Calculated properties

Formula  Symmetry  Method  Remark  B/G ratio  Longitudinal sound velocity [km/s]  Shear wave velocity [km/s]  Mean acoustic wave velocity [km/s]  Characteristic Debye temperature Θ [K]  Lower limit of lattice thermal conductivity [W/m·K]
nalipoite (NaLi₂PO₄)  -  r²SCAN  -  1.69  6.82  3.92  4.36  593  1.7
La₃Ir₂Ga₄  C2/m  r²SCAN  metallic, and in good metals electrons carry most of the heat  2.77  3.61  1.78  2.00  211  0.50
Y₈Ge₃PS₄  R3̄m  r²SCAN  metallic, and in good metals electrons carry most of the heat  1.45  5.60  3.36  3.72  388  0.84
UNiGa₅  P4/mmm  r²SCAN  metallic, and in good metals electrons carry most of the heat  1.55  4.62  2.72  3.02  347  0.84
Ru5GaAl4  P4/mmm  r²SCAN  metallic, and in good metals electrons carry most of the heat  1.94  6.65  3.68  4.10  515  1.4
Ca2Pd3ZnSi4  P-4m2  r²SCAN  metallic, and in good metals electrons carry most of the heat  2.81  5.37  2.64  2.96  340  0.88
Mg2TaIr3  Cmmm  r²SCAN  metallic, and in good metals electrons carry most of the heat  1.95  4.70  2.59  2.89  347  0.89
K₄Mo₂O₆S₂·3H₂O  C2/c  r²SCAN  -  2.59  3.77  1.91  2.14  251  0.66
CaAg₃Al₂  P6/mmm  r²SCAN  metallic, and in good metals electrons carry most of the heat  1.98  4.80  2.64  2.94  324  0.77
HfZrS₄  C2/m  r2SCAN+rVV10  -  1.82  3.66  2.06  2.30  240  0.53
MnCoRuSb  F4̄3m  r²SCAN  metallic, and in good metals electrons carry most of the heat  2.48  5.42  2.78  3.11  382  1.0
YRhIrSi₂  I4̄m2  r²SCAN  metallic, and in good metals electrons carry most of the heat  1.66  5.95  3.44  3.82  449  1.1
WMnFeAl  F4̄3m  r²SCAN  -  1.61  6.69  3.89  4.32  557  1.5
Mn2FePd8  C2/m  r²SCAN  metallic, and in good metals electrons carry most of the heat  2.79  4.84  2.38  2.67  325  0.89
PdCuAg  Cmcm  r²SCAN  metallic, and in good metals electrons carry most of the heat  3.29  4.36  2.03  2.28  278  0.78
SrFeN₂  P1̄  r²SCAN  -  3.19  4.84  2.28  2.56  314  0.88
NiIr₂Sn₄  R3̄m  r²SCAN  metallic, and in good metals electrons carry most of the heat  2.64  4.28  2.15  2.41  266  0.65
Bi2RuO6  C2/m  r²SCAN  -  2.17  4.64  2.48  2.77  349  0.96
MgZn₂O₃  Imm2  r²SCAN  -  3.20  6.47  3.04  3.42  447  1.3
Ta5Ni  C2/m  r²SCAN  metallic, and in good metals electrons carry most of the heat  3.20  4.30  2.02  2.28  264  0.71
BaCaPd₂As₂  P3̄m1  r²SCAN  metallic, and in good metals electrons carry most of the heat  2.40  4.17  2.16  2.42  250  0.57
ErCo₃Ga₂  P6/mmm  r²SCAN  metallic, and in good metals electrons carry most of the heat  2.19  4.89  2.60  2.91  355  0.94
MnSiO₃  Pbcn  r2SCAN+U  -  1.99  6.47  3.55  3.96  520  1.5
Ta6FeAs2  P-62m  r²SCAN  metallic, and in good metals electrons carry most of the heat  2.39  4.81  2.49  2.79  327  0.85
Mg₃Rh₄Sb  R3̄m  r²SCAN  metallic, and in good metals electrons carry most of the heat  1.74  5.58  3.18  3.54  426  1.1
Y₆SiAs₂Te₃  C2/m  r2SCAN+rVV10  metallic, and in good metals electrons carry most of the heat  1.55  4.89  2.88  3.19  318  0.66
MoOF₄  P2₁/c  r2SCAN+rVV10  -  1.78  2.85  1.62  1.80  222  0.58
MgZn3Al12  P4/mmm  r²SCAN  metallic, and in good metals electrons carry most of the heat  2.62  6.05  3.04  3.41  402  1.1
Ta₂NbZn  P2₁/m  r²SCAN  metallic, and in good metals electrons carry most of the heat  2.90  4.43  2.15  2.42  280  0.73
Li4PbO4  Cmcm  r²SCAN  -  1.79  5.02  2.84  3.16  425  1.2
CrAsO₄  Pnma  r2SCAN+U  -  1.63  6.49  3.77  4.18  556  1.6
Sm₃CuGeS₇  P6₃  r²SCAN  -  1.94  4.76  2.63  2.93  315  0.73